{"formula": "c-boron nitride", "case": "vacancy–C complex (V_{B}–C_{B}), Cs-symmetric defect, net charge -1", "xc": "r²SCAN", "shortest C–N bond length at the defect [Å]": 1.397, "total spin magnetic moment [Bohr magnetons]": 1}
{"formula": "sinoite (disilicon dinitride oxide)", "case": "N–C complex (N_{O}–C_{N}), C1-symmetric defect with net charge +2", "xc": "r²SCAN", "C-N bond distance at the defect site [Å]": 1.331, "total spin magnetic moment [Bohr magnetons]": 0}